Simulation summary

- 4H-SiC(11-20) surface with all other sites capped by H, loss peak (mostly the Si-H stretch of SiH bonded to three C; the lower in wavenumber of 2 such) in the infrared difference spectrum (after less before, reacting groups only, field normal to the surface, 20 cm-1 line width) of the step SiH4(g) → SiH3* + H* (at two bonded surface atoms (bare Si and bare C)), 1.1 nm² cell: r2SCAN+rVV10 (remark: the product may have lower forms) harmonic frequency 2136 cm⁻¹
- pristine Mo(110), Cl atom (bonded to 3 Mo of the surface; one of 3 alike) of reacted SiHCl3 (split into SiH (on Mo) and 3 × Cl (on Mo)), coverage 0.89 per nm²: PBEsol ΔSCF on r2SCAN+rVV10 geometries (remark: not checked against measurements; other products may be lower) Cl 2p3/2 CLS vs. Si-bonded Cl in gas-phase SiHCl3 (WF of the adsorbate-free surface added) -2.36 eV
- reaction Ir(cod)(Cp)* + O* → Ir(cyclo[CCHCHCHCH])(cod)* + OH* on Ir(211), cod: 1,5-cyclooctadiene: rev-vdW-DF2 C-H bond length in the transition state (breaking bond) 1.43 Å, TS H···O distance (bond formation) 1.37 Å, ν_imag of the transition state (magnitude, slab frozen) 1559 cm⁻¹, total net Bader charge of the adsorbed species in the TS geometry -0.58 e, zero-point energy correction to the forward activation energy -0.21 eV
- ZnInGaO4 (R3m), interstitial Au: r²SCAN closest gold–oxygen distance, charge state +1 1.97 Å
- Pca2₁ Hf0.5Zr0.5O2 with 3.12% Ga on cation sites and 1.56% F on anion sites, stress-free, one quasi-random Zr16Hf15GaO63F cell, uniform polarization reversal with oxygen crossing the cation planes, through Pbcm: LDA (remark: the same calculation in r2SCAN+rVV10 missed its lab check; real films switch at far lower fields) homogeneous-switching coercive field from the path's steepest slope, forward 14.5 MV/cm, Ec,int from the path's maximum slope, backward direction 14.6 MV/cm
- a-In-Ga-O (cation ratio In:Ga = 1:1), O atom (bonded to 1 In and 2 Ga at 1.84 to 2.17 Å), defect-free, quenched sample 1: LAK on r2SCAN geometries (remark: such values missed their lab check; a learned potential made the glass) ¹⁷O quadrupole coupling constant (C_Q) 4.35 MHz
- free-standing (100) slab of antipolar orthorhombic (Pbca) HfO2 with 6 cation layers, indexed on a 10.0 × 5.2 × 5.0 Å cell, with 1 HF taken up on each face per 26 Å² cell: HSE06 on r2SCAN+rVV10 geometries (remark: not checked against measurements; sensitive to the arrangement of H; the k-mesh can miss a band edge) mean ionization potential (IP) of the top and bottom surfaces 8.97 eV, electron affinity referenced to the mean vacuum level of the two surfaces 3.02 eV, calculated energy gap (counting any surface states) 5.94 eV
- gas-phase reaction SeH(NHtBu) → SeH + NHtBu: a collision-limit estimate on ωB97M(2)//PBE0-D3(BJ) (remark: not checked against measurements) log10 of the upper limit to the high-pressure-limit rate constant (s⁻¹) at 200 °C -7.1, log10 of the upper limit to the high-pressure-limit rate constant (s⁻¹) at 300 °C -2.7, log10 of the upper limit to the high-pressure-limit rate constant (s⁻¹) at 400 °C 0.4
- (0001) surface of β-Si3N4 covered with 6.0 F/nm² and 6.0 NH/nm², ligand transfer F* + Al(CH3)3 → CH3* + AlF(CH3)2, which hands CH3 to a top Si atom (originally bonded to 3 N and 1 F), 1.50 nm² cell: HSE06-D3(BJ)//r2SCAN+rVV10 (remark: r2SCAN+rVV10 missed its lab check on barriers; a higher saddle may lie on the way) intrinsic barrier from the adsorbed state 1.50 eV, transition-state energy vs. reactants at infinite separation 0.74 eV, Ea,rev (from the adsorbed products) 1.76 eV, highest overall barrier between any state and a later state, with the desorption step counted 1.50 eV
- wurtzite AlN with Zn on 16.7% of the cation sites and Si on 16.7% of the cation sites, (0001) film at -3% biaxial strain, one quasi-random Al32Zn8Si8N48 cell: r2SCAN+rVV10 density 3.979 g/cm^3, effective polar phonon frequency (⊥ c) 688 cm⁻¹, effective polar phonon frequency (∥ c) 644 cm⁻¹
- amorphous SiO2 surface with an OH density of 4.1 nm⁻², reaction O-H* + CoCp2 → O-Co(C5H5)* + CpH (CoCp2 = bis(cyclopentadienyl)cobalt) at a full inhibitor layer of acetic acid (bound by AcOH + OH* → C2H3O2* + H2O; 3.4 per nm²), less one molecule per cell,, 1.45 nm² cell: r2SCAN+rVV10 (remark: not checked against measurements; one patch of a glass that a learned potential made; the slab has a lower form) ETS − E(separated reactants) 1.01 eV, transition-state energy relative to the adsorbed state 1.62 eV, shift of the transition-state energy by the inhibitor, inhibited less uninhibited surface, each at its best site 0.99 eV, adsorbed-product state energy with respect to the isolated reactants 0.03 eV
- amorphous SiBCN with 8 at.% H (Si28B24N54C8H10 model), reaction B-C + H2 → B-H + H-C of one molecule with one B-C bond, at one 1.72 Å bond picked for a low transition state, with the attacked B bonded to 1 N and 2 C, and the leaving C to 4 B at angles of 87°, 109° and 119° to the bond: transition-state theory on r2SCAN+rVV10 (remark: not checked against measurements; the glass is a bond-switching model; other bonds change too; this glass's gap and easiest reactions may be those of defects; no tunnelling or back reaction) base-10 logarithm of the unimolecular rate constant in s⁻¹ for reaction of the pre-reactive complex at 400 °C 4.5, reaction rate per bond at 400 °C in equilibrium with a gas reservoir at 1 bar (log10 of the value in s⁻¹) 2.2, base-10 logarithm of the unimolecular rate constant in s⁻¹ for reaction of the pre-reactive complex at 900 °C 6.4, reaction rate per bond at 900 °C in equilibrium with a gas reservoir at 1 bar (log10 of the value in s⁻¹) 4.0
- AsH3 adsorbed on bare monoclinic ZrO2(-111), coverage 0.75 per nm², intact: HSE06-D3//r2SCAN+rVV10 (remark: not checked against measurements) E_ads (negative for stable adsorption) -0.73 eV
- the reaction RuF* → Ru* + F* on Ru(0001) precovered with 11.8 O per nm², 1.02 nm² cell: harmonic transition-state theory on RPBE//rev-vdW-DF2 log10(kf/s⁻¹) at 200 °C -1.5, log10(kf/s⁻¹) at 300 °C 1.0, log10(kf/s⁻¹) at 400 °C 2.8
- extra O atom at an interstitial site near the amorphous HfO2/amorphous In3GaZn2O8 interface, 5.9 Å into the amorphous HfO2 from interface 1, bonded to 2 Hf + 1 O at charge +2, bonded to 3 Hf at charge -2: TASK (remark: one site in one model; the glass itself may hold the carrier; includes a wider rearrangement of the stack; the defect moves or rebonds away from this site; not converged with the cell's size; the same calculation in HSE06 missed its lab check) 0/-2 CTL referenced to the VBM of amorphous In3GaZn2O8 0.33 eV
- the gas-phase dissociation Rh(C5Me5)(C2H4)⁺ → Rh(C2H4) + C5Me5⁺: ωB97M-V//ωB97X-D3(BJ) (remark: not checked against measurements) ΔE_diss(0 K) 4.06 eV
- gas-phase reaction Al(CH3CH(CH2)CH3)2I → Al(CH3CH(CH2)CH3)(CH3)I + CH3CHCH2: ωB97M(2)//PBE0-D3(BJ) (remark: not checked against measurements) ΔH_298K of reaction 83.5 kJ mol⁻¹
- AB-type thermal ALD of IrSi (A = IrCl(CO)3, B = SiH2Cl2) on Si-terminated IrSi(011) (cell axes b < a < c), doses: 10 Pa for 2 s then 100 Pa for 10 s, with 5 s purges: a mean-field microkinetic model on RPBE//rev-vdW-DF2 (worse than guessing on published processes) (remark: this model missed its lab check; growth from the precursor alone may be false; the model has no sink for the precursor's carbon, so any that stays limits growth; some by-products' volatility is assumed; saturation is unsure, as dense layers rebuild the surface; no growth of IrSi, with solid C favoured; that may be false, as this functional puts deposition too far uphill) net Ir GPC at 100 °C 0.00 atoms/nm², net Si GPC at 100 °C 0.00 atoms/nm²
- Si, titanium interstitial defect (Ti_i), net spin 2 μB at charge +2 and 3 μB at charge +1: DD-r2SCAN (remark: this level is far from its measurements; such values missed their lab check) free-to-bound emission linewidth at 0 K (electron capture in charge state +2) 0.10 eV
- an adatom of O on free-standing monolayer phosphorene: r2SCAN+rVV10 charge state with the lowest formation energy at midgap EF 0.00 e
- C (Fd-3m), substitutional indium dopant (In_C), charge +1, 2 unpaired electrons: PBEsol (partly with r2SCAN force constants) + T-matrix (remark: not checked against measurements; leaves out scattering by the defect's spin or reorientation; rough, as its spin state depends on the k-points) resonant frequency of phonon–defect scattering 5.2 THz
- bare TiN(100), reaction [C5H9O2]* + Ru(tmm)(CO)3 → [C5H9O2]Ru(tmm)(CO)2* + CO (Ru(tmm)(CO)3 = tricarbonyl(trimethylenemethane)ruthenium) at a full inhibitor layer of pivalic acid (bound by tBuCOOH → C5H9O2* + ½ H2; 3.9 per nm²), less one molecule per cell,, 1.78 nm² cell, gas at 10 Pa: transition-state theory on rev-vdW-DF2//r2SCAN+rVV10 (remark: not checked against measurements; from a constrained structure, not a true saddle; with estimated vibrations) log10(k/s⁻¹) from the adsorbed state at 250 °C -44.9
- Zr (P63/mmc), P replacing Zr at the I2 fault, (0001) plane,: RPBE on r2SCAN geometries (remark: not checked against measurements) E_seg at the site nearest the fault plane, negative for binding -0.446 eV
- aqueous [Fe(C6H5O7)(H2O)3], octahedral, sextet, ligand bound by 1 alcohol O and 2 carboxyl O, protonated at carboxyl O; ligand, in any protonation state: citrate: ωB97M-V/SMD//B3LYP-D4 with no outer waters IAO charge on Fe 1.90 e, intrinsic atomic orbital charge on the citrate ligand -2.23 e, IAO group charge averaged over the water ligands 0.11 e, intrinsic atomic orbital (IAO) charge of the most positive hydrogen 0.445 e, Nα − Nβ on Fe 4.30